Calculated properties

PBEsol predicts that the band of the Ge-H stretch of GeH bonded to Ge and two Si (one mode per cell) at the reacting site after the step SiH4(g) → SiH3* + H* (at the two atoms of one dimer (bare Ge and bare Ge)) on Si(001)-(2×1) surface terminated with hydrogen except at the reaction site (computational cell 2.4 nm² in area) (remark: the product may have lower forms) has a d_avg of the bonds involved in the stretching mode of 1.547 Å.

rev-vdW-DF2 gives the band of the antisymmetric N-C stretch of CH3 bonded to N (mixed with the rock of CH3 bonded to N; skeletal bend at HfH bonded to five C, N and O; one mode per cell) at the reacting site after the step O-Hf(C5H5)(NMe2)2* → O-HfH(C5H5)(NMe2)* + MeN=CH2 (earlier: HfCp(NMe2)3 binds at O-H and loses NMe2 as HNMe2) on α-cristobalite SiO2(101) with 4.9 single silanols per nm² (1.6 nm² cell) (remark: the product may have lower forms) a d_avg of the bonds involved in the stretching mode of 1.455 Å.

rev-vdW-DF2 predicts that the band of the symmetric C-H stretch of CH3 bonded to C (3 modes per cell) at the reacting site after the step N-H* + Hf(NEtMe)4 → N-Hf(NEtMe)3* + HNEtMe on β-Si3N4(0001) with 6.0 NH2 and 6.0 NH per nm² (1.5 nm² cell) (remark: the product may have lower forms) has a d_avg of the bonds involved in the stretching mode of 1.103 Å.